| Crystal | Symmetry | Theory | ΔEf [eV per atom] |
|---|---|---|---|
| MnNi6Rh | P4/mmm, No. 123 | DFT (r2SCAN) | -0.1 |
| Y2Mo2Si2C | C2/m, No. 12 | DFT (r2SCAN) | -0.7 |